First-principles data

## methylated a-SiO$_{2}$ slab modeling SiOCH, bearing 2.8 Si-CH$_{3}$ groups and 1.4 OH groups per nm², reaction O-[C3H9Si]* + Al(iBu)3 → O-Al(iBu)2* + [C3H9Si]iBu (Al(iBu)3 = triisobutylaluminium) at a full inhibitor layer of (dimethylamino)trimethylsilane (bound by SiMe3(NMe2) + H* → SiC3H9* + C2H7N; 0.7 per nm²), 1.45 nm² cell
r2SCAN+rVV10 results
remark: not checked against measurements; one patch of a glass that a learned potential made; the slab may have a lower form
apparent activation energy relative to the separated reactants: 1.00 eV
E$_{TS}$ − E$_{IS}$, with the adsorbed state as initial state (IS): 1.83 eV
energy of the adsorbed products relative to the separated reactants: -1.20 eV
net reaction energy with reactants and products at infinite separation: -0.69 eV

## clean (0001) surface of cobalt, bis(ethylcyclopentadienyl)ruthenium adsorbed on a full inhibitor layer of acetic acid (bound by AcOH → C2H3O2* + ½ H2; 6.8 per nm²), less one molecule per cell,, 1.47 nm² cell
transition-state theory on optB88-vdW//r2SCAN+rVV10 results
remark: not checked against measurements; with estimated vibrations
log10 of the molecular desorption rate constant in s⁻¹ at 150 °C: 9.8
log10 of the molecular desorption rate constant in s⁻¹ at 250 °C: 11.4
log10 of the molecular desorption rate constant in s⁻¹ at 350 °C: 12.5

## bare TiN(100), reaction [C2H5S2]* + Ru(tmm)(CO)3 → [C2H5S2]Ru(tmm)(CO)2* + CO (Ru(tmm)(CO)3 = tricarbonyl(trimethylenemethane)ruthenium) at a full inhibitor layer of 1,2-ethanedithiol (bound by ethanedithiol → C2H5S2* + ½ H2; 3.4 per nm²), 1.78 nm² cell
r2SCAN+rVV10 results
remark: an unconfirmed saddle; its electronic state is in doubt; the reference layer relaxed to a lower form
length of the reacting Ru–S bond in the transition-state structure: 3.71 Å
length of the reacting Ru–C bond in the transition-state structure: 2.95 Å

## clean (110) surface of tungsten, bis(tert-butylimido)bis(dimethylamido)molybdenum adsorbed on a full inhibitor layer of aniline (bound by aniline → C6H6N* + ½ H2; 2.7 per nm²), 1.48 nm² cell
transition-state theory on rev-vdW-DF2//r2SCAN+rVV10 results
remark: not checked against measurements; with estimated vibrations
activation energy for molecular desorption from the Arrhenius equation at 250 °C: 0.80 eV
log10 of the molecular desorption rate constant in s⁻¹ at 150 °C: 10.2
log10 of the molecular desorption rate constant in s⁻¹ at 250 °C: 12.0

## a-HfO$_{2}$ slab with 6.7 surface OH per nm², (dimethylamino)dimethyl(3,3,3-trifluoropropyl)silane adsorbed, 1.19 nm² cell, gas at 10 Pa
transition-state theory on r2SCAN+rVV10 results
remark: not checked against measurements; one patch of a glass that a learned potential made
log10 of the equilibrium fractional coverage by the intact molecule at 250 °C, ignoring reactions: -4.1

## clean (0001) surface of ruthenium, reaction Ru(EtCp)2 → C14H17Ru* + H* (by C-H scission; Ru(EtCp)2 = bis(ethylcyclopentadienyl)ruthenium) at a full inhibitor layer of (diethylamino)trimethylsilane (bound by SiMe3(NEt2) → SiC7H18N* + ½ H2; 1.9 per nm²), less one molecule per cell,, 1.57 nm² cell, gas at 10 Pa
transition-state theory on optB88-vdW//r2SCAN+rVV10 results
remark: not checked against measurements; an unconfirmed saddle; assumes that the H is carried off; the inhibitors move aside, over an unknown barrier; with estimated vibrations
log10 of the net rate per site in s⁻¹ at 150 °C, for this reaction in the absence of competing ones: 1.5
log10 of the net rate per site in s⁻¹ at 250 °C, for this reaction in the absence of competing ones: 3.6
log10 of the net rate per site in s⁻¹ at 350 °C, for this reaction in the absence of competing ones: 4.1

## amorphous Si3N4 with 4.3 NH2 and 4.3 NH per nm², H2O adsorbed on a full inhibitor layer of butanoic acid (bound by nPrCOOH + NH2* → C4H7O2* + NH3; 4.3 per nm²), 1.16 nm² cell
r2SCAN+rVV10 results
remark: one patch of a glass that a learned potential made; the slab has a lower form
shortest adsorbate–surface O–H distance (O of the adsorbate, H of the surface): 1.97 Å
shortest adsorbate–surface H–N distance (H of the adsorbate, N of the surface): 2.11 Å
shortest adsorbate–surface H–O distance (H of the adsorbate, O of the surface): 2.21 Å
net Bader charge on the adsorbed molecule: -0.02 e

## clean (111) surface of copper, Si(NCO)4 adsorbed on a full inhibitor layer of butanethiol (bound by BuSH → C4H9S* + ½ H2; 6.1 per nm²), 1.48 nm² cell, gas at 10 Pa
transition-state theory on optB88-vdW//r2SCAN+rVV10 results
remark: not checked against measurements; with estimated vibrations
log10 of the equilibrium fractional coverage by the intact molecule at 250 °C, ignoring reactions: -9.2

## a-Al$_{2}$O$_{3}$ slab with 7.2 surface OH per nm², reaction SiPh(OMe)3 → SiPh(OMe)2* + OMe* (with one of the surface's OH pulled off it and onto the Si, so that the unit has no bond to the surface; SiPh(OMe)3 = trimethoxy(phenyl)silane), 2.22 nm² cell, gas at 10 Pa
transition-state theory on r2SCAN+rVV10 results
remark: this method missed its lab check on sticking probabilities; a higher saddle may lie on the way; one patch of a glass that a learned potential made; the slab has a lower form; with estimated vibrations
log10 of the prefactor of the reaction from the adsorbed state in s⁻¹ at 250 °C: 13.1
lg(k/s⁻¹) for the reaction starting from the adsorbed state, 250 °C: 2.2

## model of the native oxide film on cobalt, wurtzite CoO(0001) with bridging OH at a surface density of 5.7 nm⁻², inhibitor layer of trimethoxy(propyl)silane (bound by Si(nPr)(OMe)3 + H* → SiC5H13O2* + CH4O), 1.40 nm² cell
HSE06-D3(BJ)//r2SCAN+rVV10 results
remark: r2SCAN+rVV10 missed its lab check on layers' densities and losses
saturation density of molecules, until sites are exhausted or further molecules bind over 1.0 eV more weakly than the first: 2.8 molecules per nm²

## clean (110) surface of molybdenum, reaction [C6H13S]* + MoO2Cl2 → Cl* + [C6H13S]MoO2Cl* at a full inhibitor layer of hexanethiol (bound by HexSH → C6H13S* + ½ H2; 5.9 per nm²), 1.54 nm² cell
optB88-vdW//r2SCAN+rVV10 results
remark: not checked against measurements; other bonds change too
energy of the adsorbed products relative to the separated reactants: -2.24 eV
net reaction energy with reactants and products at infinite separation: 1.21 eV

## a-TiO$_{2}$ slab with 4.1 surface OH per nm², reaction O-H* + Mo(C6H6)2 → O-Mo(C6H6)(C6H6·H)*, 1.46 nm² cell
rev-vdW-DF2//r2SCAN+rVV10 results
remark: r2SCAN+rVV10 missed its lab check on barriers; a lower path may exist; a structure isn't fully relaxed; one patch of a glass that a learned potential made; the path was followed in a higher electronic state
apparent activation energy relative to the separated reactants: 0.38 eV

## amorphous MoO$_{3}$ with 4.1 OH/nm² (model of the native oxide on Mo), reaction O-H* + HfCl4 → O-HfCl3* + HCl at a full inhibitor layer of ethanol (bound by EtOH + OH* → C2H5O* + H2O; 3.4 per nm²), less one molecule per cell,, 1.46 nm² cell
ωB97M-V//r2SCAN+rVV10 results
remark: not checked against measurements; from a constrained structure, not a true saddle; one patch of a glass that a learned potential made; the products lie above the transition state
apparent activation energy relative to the separated reactants: -0.47 eV
transition-state destabilization by the inhibitor (positive if raised), inhibited minus uninhibited surface at their respective best sites: -0.03 eV

## hydroxylated monoclinic ZrO2(-111), with 4.5 bridging OH per nm², tetrakis(dimethylamido)zirconium adsorbed on a full inhibitor layer of aniline (bound by aniline + OH* → C6H6N* + H2O; 2.3 per nm²), less one molecule per cell,, 1.33 nm² cell
transition-state theory on rev-vdW-DF2//r2SCAN+rVV10 results
remark: not checked against measurements; with estimated vibrations
activation energy for molecular desorption from the Arrhenius equation at 250 °C: 1.50 eV
log10 of the molecular desorption rate constant in s⁻¹ at 150 °C: 7.4
log10 of the molecular desorption rate constant in s⁻¹ at 250 °C: 10.8